Calculated properties

Formula, Symmetry, Case, expt., Method, Remark, Result
RuAl7, P-1, -, -, TM, -, density of states within about 0.2 eV of the Fermi level 0.461 states/eV per atom
Pb5S3Se2, Immm, -, -, DFT-HSE06, -, calculated band gap 0.7 eV
Ni2SiO4, Fd-3m, -1.5% biaxial strain in the (111) plane, "unstrained Ni2SiO4 (spinel, Fd-3m): density 5.351 g/cm³ (single crystal, 298 K); unstrained Ni2SiO4 (γ (spinel), Fd-3m): a = 8.043 Å (296 K, X-ray diffraction)", DFT-HSE06, -, lattice constant a 8.001 Å; density 5.436 g/cm³; mean distance to the nearest neighbour 1.761 Å; shortest distance from Si to its first shell of neighbours 1.647 Å; longest distance from Si to its first shell of neighbours 1.650 Å; strain normal to the (111) plane 1.254 %
CsF6GaZn, P312, lattice parameters set to CsZnAlF6 values, -, DFT (LDA), -, calculated smallest direct gap 4.889 eV
RhV, P2/m, -, -, DFT-PBEsol, -, bulk modulus 257 GPa
ordered K0.5Na0.5MgAs, P4mm, -, -, PET-OMat-S (machine-learned potential), without LO-TO splitting, top optical phonon 293 cm-1
Ge2O5Zn3, Cm, -, -, DFT (LDA), doubtful: it includes the strain energy of another functional's geometry, energy of formation -1.5 eV/atom
ordered Si0.5Ge0.5, P63mc, -, -, DFT-HSE06, -, calculated smallest direct gap 1.354 eV
Cu2TeBr6, R-3, -1.2% uniaxial strain along [1-100], -, rev-vdW-DF2, -, "energy relative to the unstrained cell 0.476 meV/atom; uniaxial stress, positive in tension -0.419 GPa"
Al3As2P, P63mc, -, -, DFT (LDA), -, hole mass (harmonic mean over directions) 0.310 m_e
CaCu2Si2, Fmmm, -, -, DFT-PBEsol, -, lattice constant c 9.799 Å; density 4.695 g/cm³; mean distance to the nearest neighbour 2.509 Å; mean distance from Ca to its 16 nearest neighbours 3.121 Å
AlRu4Sn3, Im-3m, -, -, PET-OMAD-S (machine-learned potential), -, shear modulus (Hill average) 90.21 GPa; Young's modulus (Hill average) 233.5 GPa; highest zone-centre vibration of the computed cell 249.8 cm⁻¹; energy of mixing from RuAl and RuSn in the Pm-3m structure -14.59 meV/atom; Poisson's ratio (Hill average) 0.294; longitudinal speed of sound in a polycrystal 5.409 km/s